Simulation summary

At the HSE06 on r2SCAN geometries level, an O atom (bonded to 2 In and 1 Ga; 1.77 Å from the defect) at interstitial H (charge +1; as a hydroxyl; nearest metals In at 2.3 Å, Zn at 2.4 Å, Zn at 2.4 Å, Ga at 2.7 Å and In at 2.8 Å) in amorphous InGaZnO4 cooled from the melt at 3 K/ps (remark: such values missed their lab check; a learned potential made the glass; includes a lasting rearrangement of the glass) shows an electric quadrupole coupling constant C_Q of the O-17 nucleus of -4.92 MHz.